compound & space group & functional & mean density of states in a window of roughly ±0.2 eV centred on E$_F$ [states/eV per atom] & Voigt–Reuss–Hill shear modulus [GPa] & E$_{VRH}$ [GPa] & stiffness matrix element C11 [GPa] & stiffness matrix element C12 [GPa] & stiffness matrix element C13 [GPa] \\
\hline
HfIr$_5$Al$_4$ & P4/mmm & DFT (PBEsol) & 0.226 & 123.7 & 317.3 & 427.1 & 131.3 & 167.5 \\